{"compound": "clean β-Ga2O3(010) slab", "system": "S atom (in SH; bonded to H, and to 2 Ga of the surface) of reacted H2S (split into SH (on Ga) and H (on O)), θ = 0.73 nm⁻²", "method": "HSE06 ΔSCF on r2SCAN+rVV10 geometries", "remark": "its lab check passed, but had no case like this; the surface is metastable, as it has a lower form; other products may be lower", "core-level S 2p3/2 binding energy (from the vacuum level of the adsorbate-free surface, calibrated to one measured line) [eV]": 169.00}
{"compound": "clean Ta(110)", "system": "S atom (in FS; bonded to F, and to 4 Ta of the surface) of reacted SF6 (split into FS (on Ta) and 5 × F (on Ta)), θ = 0.81 nm⁻²", "method": "PBEsol ΔSCF on r2SCAN+rVV10 geometries", "remark": "its lab check passed, but had no case like this; other products may be lower", "core-level S 2p3/2 binding energy (from the Fermi level, calibrated to one measured line) [eV]": 163.27}
{"compound": "zinc-blende ZnS(110) with mixed molecular and dissociated H2S, one per top Zn, one third as SH and H", "system": "surface S atom (bonded to 3 Zn; accepting an H bond from N, accepting an H bond from S; 2.0 Å below the adsorbate-free surface's top heavy atom) beside reacted NH3 (turned into NH4 (with H from the slab, with no bond to the surface)), θ = 0.82 nm⁻²", "method": "PBEsol ΔSCF on r2SCAN+rVV10 geometries", "remark": "its lab check passed, but had no case like this; the surface is metastable, as it has a lower form; other products may be lower", "core-level S 2p3/2 binding energy (from the vacuum level of the adsorbate-free surface, calibrated to one measured line) [eV]": 166.25, "core-level S 2p3/2 binding-energy shift (relative to the substrate's own line) [eV]": -0.23}
{"compound": "clean hexagonal 4H-SiC(11-20)", "system": "S atom (in SH; bonded to H, and to Si of the surface) of reacted H2S (split into SH (on Si) and H (on C)), θ = 0.93 nm⁻²", "method": "HSE06 ΔSCF on r2SCAN+rVV10 geometries", "remark": "its lab check passed, but had no case like this; other products may be lower", "core-level S 2p3/2 binding energy (from the vacuum level of the adsorbate-free surface, calibrated to one measured line) [eV]": 167.11}
{"compound": "α-cristobalite SiO2(101) surface with 4.9 single silanol groups per nm²", "system": "S atom (in CoHS; bonded to H and Co; accepting an H bond from O) of the adsorbed product of the step O-Co(C5H5)* + H2S → O-Co(SH)* + CpH (earlier: CoCp2 binds at O-H and loses Cp as CpH), θ = 0.61 nm⁻²", "method": "r2SCAN ΔSCF on r2SCAN+rVV10 geometries", "remark": "its lab check passed, but had no case like this; the product may have lower forms", "core-level S 2p3/2 binding energy (from the vacuum level of the adsorbate-free surface, calibrated to one measured line) [eV]": 167.87}
{"compound": "clean monoclinic ZrO2(-111) slab", "system": "S atom (bonded to 2 H, and to Zr of the surface; donating an H bond to O) of intact adsorbed H2S, θ = 0.75 nm⁻²", "method": "r2SCAN ΔSCF on r2SCAN+rVV10 geometries", "remark": "its lab check passed, but had no case like this; at best metastable, as a reacted form is lower", "core-level S 2p3/2 binding energy (from the vacuum level of the adsorbate-free surface, calibrated to one measured line) [eV]": 168.76}
{"compound": "bare hexagonal La2O3(0001)", "system": "S atom (in SH; bonded to H, and to 3 La of the surface) of reacted H2S (split into SH (on La) and H (on O)), coverage 0.83 per nm²", "method": "HSE06 ΔSCF on r2SCAN+rVV10 geometries", "remark": "its lab check passed, but had no case like this; other products may be lower; a little less sure, as it converged slowly", "core-level S 2p3/2 binding energy (from the vacuum level of the adsorbate-free surface, calibrated to one measured line) [eV]": 166.11}
{"compound": "clean W(110)", "system": "S atom (bonded to 4 W of the surface) of reacted COS (split into CO (on W) and S (on W)), θ = 0.88 nm⁻²", "method": "RPBE ΔSCF on r2SCAN+rVV10 geometries", "remark": "its lab check passed, but had no case like this; other products may be lower", "core-level S 2p3/2 binding energy (from the Fermi level, calibrated to one measured line) [eV]": 161.96}
{"compound": "Ge(100)-(2×1) with one SH and one H coadsorbed on each dimer in a non-alternating arrangement along the row", "system": "surface S atom (bonded to Ge, and to W of the adsorbate; 0.1 Å above the adsorbate-free surface's top heavy atom) beside the adsorbed product of the step S-H* + WF6 → S-WF5* + HF, θ = 0.78 nm⁻²", "method": "r2SCAN ΔSCF on r2SCAN+rVV10 geometries", "remark": "its lab check passed, but had no case like this; the product may have lower forms; less sure, as electrons probably drifted into a level that the hole pulls down", "core-level S 2p3/2 binding energy (from the vacuum level of the adsorbate-free surface, calibrated to one measured line) [eV]": 166.88}